Calculated properties

* In$_2$CuPd$_3$ (space group P4/mmm): hybrid DFT (HSE06) (remark: without LO-TO splitting) top optical phonon 183 cm-1
* WTaCN (space group Pmm2): PET-OMat-S (machine-learned potential) (remark: without LO-TO splitting) top optical phonon 690 cm-1
* ZnAlBSe4 (space group I-4), on the lattice of ZnAlBS4: DFT (PBEsol) (remark: without LO-TO splitting) top optical phonon 646 cm-1
* AlCuNi$_2$ (space group Pmmm): DFT (PBEsol) (remark: without LO-TO splitting) top optical phonon 336 cm-1
* ZrSSe (space group P2$_1$/m): rVV10 (remark: without LO-TO splitting) top optical phonon 301 cm-1
* Ag2ZnBr4 (space group I-4): DFT (LDA) (remark: without LO-TO splitting) top optical phonon 226 cm-1
* ZnNiRhLa (space group R3m): PET-OMat-S (machine-learned potential) (remark: without LO-TO splitting) top optical phonon 231 cm-1
* ScNb2Si (space group P4/mmm), on the lattice of ScNb2Al: BEEF-vdW (remark: without LO-TO splitting) top optical phonon 305 cm-1